Zn2SnO4 (P4122) with Si on 3.12% of the Zn sites (7.7×10²⁰ cm⁻³), periodic array of neutral dopants, site beside 4 O, at the undoped r2SCAN lattice, site symmetry 2, no spin-orbit coupling by TASK on r2SCAN geometries (remark: not checked against measurements; another form is close in energy, and other methods may prefer it) -> Fermi level relative to the conduction band minimum of the undoped host at the same electron concentration with a jellium background 1.300 eV
Ga-doped wurtzite CdS (P6₃mc) with Ga on 2.78% of the Cd sites (5.5×10²⁰ cm⁻³), ordered doping with neutral centers, lattice parameters constrained to undoped r2SCAN+rVV10 values, excluding spin-orbit coupling by r2SCAN meta-GGA (remark: not checked against measurements) -> rigid-band EF − E_CBM of the pure host at equal electron concentration 0.946 eV, rigid-band DOS at EF of the host at the same n-type carrier concentration 1.3e+21 per eV per cm³